Calculated properties

When the aqueous cleavage of the Si-O bond of Si(NH2)(OH)2-OSiH3 (a cluster model of silicon oxynitride) by H3PO4 with H3O⁺ (3 further explicit waters, etchant at 1 mol/L, its parts already together, associative path) is calculated with ωB97M-V/SMD//B3LYP-D4 (remark: this method missed its lab check; B3LYP-D4 and ωB97M-V disagree, so the saddle may be misplaced), the maximum Gibbs energy rise from the reactants or any minimum to a later transition state at 25 °C is 43.6 kJ mol⁻¹ and the per-bond log10 TST rate (rate in s⁻¹) for 1 M preassociated etchant at T = 25 °C is 5.2.
We ran DLPNO-CCSD(T)/CBS//B3LYP-D4 plus ωB97M-V/SMD solvation on the aqueous oxidation of the Si-P bond of SiH2(OH)-PH2 (a cluster model of phosphorus-doped silicon) by ClO⁻ (multistep oxidation in 1 M etchant with 3 extra explicit solvent waters) (remark: this method missed its lab check; only the oxidant's O transfer was searched, and its Cl transfer may be much faster) and found that its maximum Gibbs energy rise from the reactants or any minimum to a later transition state at 25 °C is 43.1 kJ mol⁻¹ and its per-bond log10 TST rate (rate in s⁻¹) for 1 M etchant at T = 25 °C is 5.2.
We ran PBE0-D3(BJ)/SMD//B3LYP-D4 on the aqueous cleavage of the Si-Si bond of SiH-Si at a corner of a ten-atom cage cut from silicon and capped with H, as on a (111) face (a cluster model of silicon) by NH2O⁻ (3 further explicit waters, etchant at 1 mol/L, associative path) (remark: this method missed its lab check) and found that its maximum Gibbs energy rise from the reactants or any minimum to a later transition state at 25 °C is 81.5 kJ mol⁻¹ and its per-bond log10 TST rate (rate in s⁻¹) for 1 M etchant at T = 25 °C is -1.5.
When hydrolysis of GeH2(OH)–SiH3 (a cluster mimicking SiGe) at the Ge–Si bond promoted by H3PO4(aq) (1 M etchant, 3 more waters treated explicitly, direct channel with no intermediate adduct, distinct from the lowest-lying path found) is calculated with PBE0-D3(BJ)/SMD//B3LYP-D4 (remark: this method missed its lab check; ωB97M-V's barriers for Ge and SiGe are far above those from measured etch rates), the maximum Gibbs energy rise from the reactants or any minimum to a later transition state at 25 °C is 171.8 kJ mol⁻¹.
We ran r²SCAN-D4/SMD//B3LYP-D4 on hydrolysis of Si(OH)3–GeH3 (a cluster mimicking SiGe) at the Si–Ge bond promoted by NH3(aq) (microsolvated by 3 extra waters, 1 mol/L etchant, associative route) (remark: this method missed its lab check; ωB97M-V's barriers for Ge and SiGe are far above those from measured etch rates) and found that its maximum Gibbs energy rise from the reactants or any minimum to a later transition state at 25 °C is 57.0 kJ mol⁻¹ and its per-bond log10 TST rate (rate in s⁻¹) for 1 M etchant at T = 25 °C is 2.8.
We ran LC-ωPBE-D3(BJ)/SMD//B3LYP-D4 on the aqueous reaction Si(NH2)F2-N(SiH3)2 + H3PO4 + H3O⁺ (Si–N cleavage, silicon nitride cluster model) (3 more waters included explicitly, 1 mol dm⁻³ etchant with its components already associated, proceeds associatively, not by the lowest path found) (remark: this method missed its lab check; rough, as a constrained structure stands in for a saddle; ωB97M-V's Si-N barriers are far below those from measured etch rates) and found that its maximum Gibbs energy rise from the reactants or any minimum to a later transition state at 25 °C is 42.5 kJ mol⁻¹.
We ran DLPNO-CCSD(T)/CBS//B3LYP-D4 plus ωB97M-V/SMD solvation on the Si–H bond-breaking reaction of the model silicon cluster Si(SiH3)3-H with HF2⁻ in water (no explicit water beyond the model, etchant concentration 1 mol·L⁻¹, associative mechanism) (remark: this method missed its lab check; with so few waters the barrier may be far off) and found that its maximum Gibbs energy rise from the reactants or any minimum to a later transition state at 25 °C is 87.7 kJ mol⁻¹ and its per-bond log10 TST rate (rate in s⁻¹) for 1 M etchant at T = 25 °C is -2.6.
When OH⁻-induced rupture of the Si–Si bond in the model SiGe cluster SiF3-Si(SiH3)2GeH3 in water (microsolvated by 3 extra waters, 1 mol/L etchant, associative route) is calculated with ωB97M-V/C-PCM//B3LYP-D4 (remark: this method missed its lab check), the maximum Gibbs energy rise from the reactants or any minimum to a later transition state at 25 °C is 48.8 kJ mol⁻¹ and the per-bond log10 TST rate (rate in s⁻¹) for 1 M etchant at T = 25 °C is 4.2.
We ran LC-ωPBE-D3(BJ)/SMD//B3LYP-D4 on the aqueous oxidation of the Ge-Ge bond of GeH-Ge at a corner of a ten-atom cage cut from germanium and capped with H, as on a (111) face (a cluster model of germanium) by HO2⁻ (3 further explicit waters, etchant at 1 mol/L, multistep oxidation) (remark: this method missed its lab check; ωB97M-V's barriers for Ge and SiGe are far above those from measured etch rates) and found that its maximum Gibbs energy rise from the reactants or any minimum to a later transition state at 25 °C is 148.4 kJ mol⁻¹ and its per-bond log10 TST rate (rate in s⁻¹) for 1 M etchant at T = 25 °C is -13.2.
We ran r²SCAN-D4/SMD//B3LYP-D4 on rupture of the silicon–carbon bond of the low-k organosilicate model compound Si(OH)F2-CH3 by the combined action of HF and H3O⁺ in an aqueous medium (1 M pre-complexed etchant, +3 explicit H2O, associative route) (remark: this method missed its lab check) and found that its maximum Gibbs energy rise from the reactants or any minimum to a later transition state at 25 °C is 135.8 kJ mol⁻¹ and its per-bond log10 TST rate (rate in s⁻¹) for 1 M preassociated etchant at T = 25 °C is -11.0.
When the aqueous cleavage of the Sn-O bond of SnF3-OSn(OH)3 (a cluster model of SnO2) by F⁻ (3 further explicit waters, etchant at 1 mol/L, a path on which the metal first binds the new group) is calculated with LC-ωPBE-D3(BJ)/SMD//B3LYP-D4 (remark: this method missed its lab check; rough, as its top isn't a saddle; the metal has fewer neighbors than in many solids, so may react far more easily than its film; the metal may hold too few waters; ωB97M-V's barriers on metals are below measured ones; forms with a further bridge, which can be much lower, were left out), the maximum Gibbs energy rise from the reactants or any minimum to a later transition state at 25 °C is 81.0 kJ mol⁻¹ and the per-bond log10 TST rate (rate in s⁻¹) for 1 M etchant at T = 25 °C is -1.4.
We ran ωB97M-V/SMD//B3LYP-D4 on rupture of the silicon–oxygen bond of the low-k organosilicate model compound Si(OSiH3)2(CH3)-OSiH3 by the combined action of HF and H3O⁺ in an aqueous medium (1 M pre-complexed etchant, +3 explicit H2O, associative route) (remark: this method missed its lab check) and found that its maximum Gibbs energy rise from the reactants or any minimum to a later transition state at 25 °C is 85.3 kJ mol⁻¹ and its per-bond log10 TST rate (rate in s⁻¹) for 1 M preassociated etchant at T = 25 °C is -2.2.
We ran LC-ωPBE-D3(BJ)/SMD//B3LYP-D4 on the Si(NH2)(OH)2-NHSiH3 + NH4⁺/HF2⁻ reaction in water (Si–N cleavage, silicon nitride cluster model) (microsolvated with 3 more H2O, 1 mol/L etchant, pre-formed etchant complex, another alternative beyond the first, associative) (remark: this method missed its lab check; ωB97M-V's Si-N barriers are far below those from measured etch rates) and found that its maximum Gibbs energy rise from the reactants or any minimum to a later transition state at 25 °C is 52.4 kJ mol⁻¹.
We ran ωB97M-V/C-PCM//B3LYP-D4 on the aqueous cleavage of the Si-O bond of SiF3-OSiH3 (a cluster model of SiO2) by water (helped by F⁻) (3 further explicit waters, etchant at 1 mol/L, an alternative to the lowest path found, associative path) (remark: this method missed its lab check; rough, as a constrained structure stands in for a saddle) and found that its maximum Gibbs energy rise from the reactants or any minimum to a later transition state at 25 °C is 43.1 kJ mol⁻¹.
We ran ωB97M-V/C-PCM//B3LYP-D4 on In-As bond breaking by H2O in the water-solvated In(OH)2(H2O)-AsH2 cluster model of InAs (hydrolysis, 1 extra explicit water, pure water) (remark: this method missed its lab check; the metal has fewer neighbors than in many solids, so may react far more easily than its film; the metal may hold too few waters; ωB97M-V's barriers on metals are below measured ones) and found that its maximum Gibbs energy rise from the reactants or any minimum to a later transition state at 25 °C is 120.6 kJ mol⁻¹ and its common logarithm of the transition-state theory (TST) rate per bond per second in pure water at 25 °C is -8.3.
We ran r²SCAN-D4/SMD//B3LYP-D4 on the water-phase oxidation of Si-Si in the silicon model cluster SiH(SiH3)F-SiH3 by H2O2 with the F⁻ anion (extra explicit H2O: 3, etchant: 1 M and preassociated, oxidation: multistep) (remark: this method missed its lab check) and found that its Gibbs energy of activation at 25 °C taken as the largest increase from the reactants or any preceding minimum on or off the reaction path is 36.7 kJ mol⁻¹ and its per-bond log10 TST rate (rate in s⁻¹) for 1 M preassociated etchant at T = 25 °C is 6.4.
When the aqueous cleavage of the In-N bond of InCl2(H2O)-NHIn(OH)2(H2O) (a cluster model of InN) by H3PO4 (3 further explicit waters, etchant at 1 mol/L, an alternative to the lowest path found, a path on which the metal first binds the new group) is calculated with r²SCAN-D4/SMD//B3LYP-D4 (remark: this method missed its lab check; the metal has fewer neighbors than in many solids, so may react far more easily than its film; the metal may hold too few waters; ωB97M-V's barriers on metals are below measured ones; forms with a further bridge, which can be much lower, were left out), the maximum Gibbs energy rise from the reactants or any minimum to a later transition state at 25 °C is 72.3 kJ mol⁻¹.
When the aqueous cleavage of the Si-Si bond of Si(SiH3)(OH)2-SiH3 (a cluster model of silicon) by F⁻ (4 further explicit waters, etchant at 1 mol/L, associative path) is calculated with LC-ωPBE-D3(BJ)/SMD//B3LYP-D4 (remark: this method missed its lab check), the maximum Gibbs energy rise from the reactants or any minimum to a later transition state at 25 °C is 58.8 kJ mol⁻¹ and the per-bond log10 TST rate (rate in s⁻¹) for 1 M etchant at T = 25 °C is 2.5.
We ran LC-ωPBE-D3(BJ)/SMD//B3LYP-D4 on the aqueous cleavage of the Ge-Si bond of GeH3-SiH3 (a cluster model of SiGe) by HF2⁻ with NH4⁺ (3 further explicit waters, etchant at 1 mol/L, its parts already together, direct path with no adduct) (remark: this method missed its lab check; ωB97M-V's barriers for Ge and SiGe are far above those from measured etch rates) and found that its maximum Gibbs energy rise from the reactants or any minimum to a later transition state at 25 °C is 172.0 kJ mol⁻¹ and its per-bond log10 TST rate (rate in s⁻¹) for 1 M preassociated etchant at T = 25 °C is -17.3.
We ran LC-ωPBE-D3(BJ)/SMD//B3LYP-D4 on the aqueous cleavage of the B-O bond of B(OH)2-OSi(OH)3 (a cluster model of borosilicate glass) by OH⁻ (no further explicit waters, etchant at 1 mol/L, associative path) (remark: this method missed its lab check; with so few waters the barrier may be far off) and found that its maximum Gibbs energy rise from the reactants or any minimum to a later transition state at 25 °C is 59.9 kJ mol⁻¹ and its per-bond log10 TST rate (rate in s⁻¹) for 1 M etchant at T = 25 °C is 2.3.
When the aqueous cleavage of the Ge-Si bond of Ge(OH)-Si at a corner of a ten-atom cage cut from silicon and capped with H, as on a (111) face, with Si elsewhere (a cluster model of SiGe) by F⁻ (3 further explicit waters, etchant at 1 mol/L, an alternative to the lowest path found, associative path) is calculated with ωB97M-V/C-PCM//B3LYP-D4 (remark: this method missed its lab check; ωB97M-V's barriers for Ge and SiGe are far above those from measured etch rates), the maximum Gibbs energy rise from the reactants or any minimum to a later transition state at 25 °C is 142.9 kJ mol⁻¹.
We ran PBE0-D3(BJ)/SMD//B3LYP-D4 on the aqueous WO2(OH)-OWO2OH + H3PO4 reaction (W–O cleavage, WO3 cluster model) (2 additional explicit water molecules, 1 M etchant, pathway in which the metal first binds the incoming group) (remark: this method missed its lab check; the metal has fewer neighbors than in many solids, so may react far more easily than its film; the metal may hold too few waters; ωB97M-V's barriers on metals are below measured ones; forms with a further bridge, which can be much lower, were left out) and found that its Gibbs energy of activation at 25 °C taken as the largest increase from the reactants or any preceding minimum on or off the reaction path is 25.0 kJ mol⁻¹ and its per-bond log10 TST rate (rate in s⁻¹) for 1 M etchant at T = 25 °C is 8.4.
When the Si–H bond-breaking reaction of the model silicon cluster SiH(SiH3)(OH)-H with HF2⁻ in water (microsolvated by 3 extra waters, 1 mol/L etchant, associative route) is calculated with PBE0-D3(BJ)/SMD//B3LYP-D4 (remark: this method missed its lab check), the maximum Gibbs energy rise from the reactants or any minimum to a later transition state at 25 °C is 58.0 kJ mol⁻¹ and the per-bond log10 TST rate (rate in s⁻¹) for 1 M etchant at T = 25 °C is 2.6.
When the H3PO4-induced splitting of the Si–N bond in a water-solvated silicon nitride cluster (Si(NH2)2(OH)-NHSiH3) (2 additional explicit H₂O, etchant at 1 mol L⁻¹, alternative pathway (associative) rather than the lowest found) is calculated with ωB97M-V/C-PCM//B3LYP-D4 (remark: this method missed its lab check; rough, as a constrained structure stands in for a saddle; ωB97M-V's Si-N barriers are far below those from measured etch rates), the maximum Gibbs energy rise from the reactants or any minimum to a later transition state at 25 °C is 68.9 kJ mol⁻¹.